| Compound | System | Method | Remark | Shortest adsorbate–surface O–Re distance [Å] | Largest C-O bond length change upon adsorption [Å] | Largest O-H bond length change upon adsorption [Å] | Maximum change in C–C bond length upon adsorption [Å] |
|---|---|---|---|---|---|---|---|
| acetic acid adsorbed on clean Re(0001) | undissociated, 0.95 molecules/nm² | r2SCAN+rVV10 | at best metastable, as a reacted form is lower in r2SCAN+rVV10 | 2.19 | -0.048 | 0.043 | -0.008 |